DFT results

[PBEsol] hydroxylated (101) face of α-cristobalite SiO2 with 4.9 OH nm⁻² present as single silanols, band of the Si-O stretch of OH bonded to Si (the lower in wavenumber of 2 such; one mode per cell) at the reacting site after the step Zn-O-H* + Hf(NMe2)4 → Zn-O-Hf(NMe2)3* + HNMe2 (earlier: ZnMe2 binds at O-H and loses Me as CH4, then H2O replaces the grafted group's Me with OH, releasing CH4), supercell cross-section 1.6 nm² (remark: not checked against measurements; the product may have lower forms): IR band intensity per simulation cell (electric field along the surface normal) = 48 km/mol